DFT results

Within HSE06 on r2SCAN geometries, a Ga atom (bonded to 4 O; 3.55 Å from the defect) at interstitial H (charge -1; as H on metal; nearest metals In at 1.7 Å, Zn at 2.8 Å, Ga at 3.6 Å and Ga at 3.8 Å) in amorphous InGaZnO4 of low density (4.75 g/cm³) (remark: such values missed their lab check; a learned potential made the glass; usually not the lowest form at this charge) is found to have a quadrupole coupling C_Q of ⁷¹Ga of 25.1 MHz.

Within LAK on r2SCAN geometries, a Ga atom (neighbours O at 1.80, 1.86 and 1.89 Å; H at 1.63 Å; nearest metal Ga at 2.83 Å; 1.63 Å from the defect) at an O vacancy holding two H (charge 0; as two H on metals; the missing O was bonded to 1 In and 2 Ga; nearest metals Ga at 1.9 Å, Ga at 2.0 Å, In at 2.2 Å, In at 3.2 Å and Ga at 3.2 Å) in amorphous In-Ga oxide (In:Ga = 1:1) (remark: such values missed their lab check; a learned potential made the glass) is found to have a quadrupole coupling C_Q of ⁷¹Ga of -19.7 MHz and a field-gradient asymmetry η of 0.72.

Within DFT (r2SCAN), a Ga atom (bonded to 4 O; 3.66 Å from the defect) at interstitial H (charge +1; as a hydroxyl; nearest metals Ga at 2.4 Å, Zn at 2.8 Å, In at 2.8 Å, In at 3.4 Å and In at 3.5 Å) in amorphous InGaZnO_x (In/Ga/Zn molar ratio 2/3/1) (remark: such values missed their lab check; a learned potential made the glass) is found to have a quadrupole coupling C_Q of ⁷¹Ga of 23.6 MHz and a field-gradient asymmetry η of 0.58.

Within LAK on r2SCAN geometries, a Ga atom (with a share of the trapped electrons; neighbours O at 1.86, 1.90 and 1.98 Å; nearest metal Ga at 2.40 Å; 2.73 Å from the defect) at interstitial H (charge -1; as a hydroxyl; nearest metals Ga at 2.5 Å, Ga at 2.5 Å, Ga at 2.6 Å, Ga at 2.7 Å and Ga at 2.7 Å) in Ga₂O₃ with an amorphous structure (remark: such values missed their lab check; a learned potential made the glass; metals trap two of the electrons, and in HSE06 such forms are almost never as stable as charge +1; includes a lasting rearrangement of the glass) is found to have a quadrupole coupling C_Q of ⁷¹Ga of -33.2 MHz and a field-gradient asymmetry η of 0.67.

A Ga atom (bonded to 4 O at 1.83 to 1.86 Å) in amorphous In-Ga-Zn oxide (In:Ga:Zn = 1:1:2) (defect-free, quenched sample 6) was studied in DFT (r2SCAN) (remark: such values missed their lab check; a learned potential made the glass), where its quadrupole coupling C_Q of ⁷¹Ga equals -13.9 MHz and its field-gradient asymmetry η equals 0.21.

A Ga atom (bonded to 4 O; 3.12 Å from the defect) at interstitial H (charge -1; as H on metal; nearest metals Ga at 1.5 Å, Ga at 1.8 Å, Ga at 3.0 Å, Ga at 3.1 Å and Ga at 3.2 Å) in gallium zinc oxide (amorphous, 5 Ga per 1 Zn) was studied in HSE06 on r2SCAN geometries (remark: such values missed their lab check; a learned potential made the glass; usually not the lowest form at this charge), where its quadrupole coupling C_Q of ⁷¹Ga equals 32.0 MHz.

A Ga atom (bonded to 4 O; 3.59 Å from the defect) at interstitial H (charge -1; as H on metal; nearest metals Ga at 1.6 Å, Zn at 2.5 Å, Ga at 2.7 Å, In at 2.9 Å and In at 3.3 Å) in amorphous InGaZnO_x (In/Ga/Zn molar ratio 1/4/1) was studied in LAK on r2SCAN geometries (remark: such values missed their lab check; a learned potential made the glass; usually not the lowest form at this charge), where its quadrupole coupling C_Q of ⁷¹Ga equals 18.0 MHz.

A Ga atom (bonded to 4 O; 2.66 Å from the defect) at interstitial H (charge -1; as a hydroxyl; nearest metals Zn at 2.7 Å, Ga at 2.7 Å, Zn at 2.7 Å, In at 2.8 Å and In at 3.0 Å) in amorphous InGaZnO_x (In/Ga/Zn molar ratio 4/2/3) was studied in HSE06 on r2SCAN geometries (remark: such values missed their lab check; a learned potential made the glass; metals trap two of the electrons, and in HSE06 such forms are almost never as stable as charge +1; includes a lasting rearrangement of the glass; the sign means little, as η is near 1), where its quadrupole coupling C_Q of ⁷¹Ga equals 23.7 MHz.

A Ga atom (bonded to 5 O; 2.49 Å from the defect) at interstitial H (charge -1; as H on metal; nearest metals Ga at 1.7 Å, Zn at 1.7 Å, Ga at 2.5 Å, Zn at 2.7 Å and Ga at 3.0 Å) in amorphous InGaZnO_x (In/Ga/Zn molar ratio 1/2/1) was studied in HSE06 on r2SCAN geometries (remark: such values missed their lab check; a learned potential made the glass; usually not the lowest form at this charge; includes a lasting rearrangement of the glass), where its quadrupole coupling C_Q of ⁷¹Ga equals -15.7 MHz.

A Ga atom (bonded to 4 O; 3.94 Å from the defect) at an O vacancy holding one H (charge +1; as H on metal; the missing O was bonded to 3 In and 1 Ga; nearest metals In at 2.0 Å, Ga at 2.0 Å, In at 2.7 Å, In at 3.3 Å and Ga at 3.6 Å) in amorphous InGaZnO_x (In/Ga/Zn molar ratio 2/1/1) was studied in HSE06 on r2SCAN geometries (remark: such values missed their lab check; a learned potential made the glass), where its quadrupole coupling C_Q of ⁷¹Ga equals 13.2 MHz.

Within HSE06 on r2SCAN geometries, a Ga atom (bonded to 4 O; 3.00 Å from the defect) at interstitial H (charge +1; as a hydroxyl; nearest metals Zn at 2.4 Å, In at 2.4 Å, Zn at 2.5 Å, Zn at 2.7 Å and Zn at 2.7 Å) in amorphous In-Ga-Zn oxide (In:Ga:Zn = 1:3:2) (remark: such values missed their lab check; a learned potential made the glass; the sign means little, as η is near 1) is found to have a quadrupole coupling C_Q of ⁷¹Ga of -12.3 MHz.

Within LAK on r2SCAN geometries, a Ga atom (bonded to 4 O at 1.82 to 1.85 Å) in amorphous InGaZnO_x (In/Ga/Zn molar ratio 3/1/1) (defect-free, melt-quenched sample 4) (remark: such values missed their lab check; a learned potential made the glass) is found to have a quadrupole coupling C_Q of ⁷¹Ga of 10.8 MHz.

A Ga atom (bonded to 4 O at 1.83 to 1.86 Å) in indium gallium oxide (amorphous, 3 In per 1 Ga) (defect-free, melt-quenched sample 3) was studied in DFT (r2SCAN) (remark: such values missed their lab check; a learned potential made the glass), where its quadrupole coupling C_Q of ⁷¹Ga equals -13.7 MHz and its field-gradient asymmetry η equals 0.44.

Within HSE06 on r2SCAN geometries, a Ga atom (bonded to 4 O at 1.81 to 1.92 Å) in gallium zinc oxide (amorphous, 2 Ga per 1 Zn) (defect-free, melt-quenched sample 1) (remark: such values missed their lab check; a learned potential made the glass) is found to have a quadrupole coupling C_Q of ⁷¹Ga of 17.0 MHz.

A Ga atom (bonded to 5 O at 1.90 to 1.95 Å) in amorphous In-Ga oxide (In:Ga = 1:5) (defect-free, quenched sample 1) was studied in DFT (r2SCAN) (remark: such values missed their lab check; a learned potential made the glass), where its quadrupole coupling C_Q of ⁷¹Ga equals 13.7 MHz and its field-gradient asymmetry η equals 0.49.

Within DFT (r2SCAN), a Ga atom (bonded to 4 O; 2.81 Å from the defect) at an O vacancy holding one H (charge +1; as H on metal; the missing O was bonded to 2 In, 1 Ga and 1 Zn; nearest metals Zn at 1.8 Å, In at 2.0 Å, In at 2.1 Å, Ga at 2.8 Å and Ga at 3.5 Å) in amorphous InGaZnO_x (In/Ga/Zn molar ratio 3/1/2) (remark: such values missed their lab check; a learned potential made the glass; the sign means little, as η is near 1) is found to have a quadrupole coupling C_Q of ⁷¹Ga of -13.8 MHz and a field-gradient asymmetry η of 0.93.